DFT results

## Hf6NbC7 (space group R-3m), neutral C self-interstitial (C_i), 42-atom cell, from the pure elements
r2SCAN meta-GGA results
E_f: 4.05 eV

## Rh2CuAl8 (space group C2/m), neutral Cu on the Rh site (CuRh), 33-atom cell, from the pure elements
r2SCAN meta-GGA results
E_f: 2.07 eV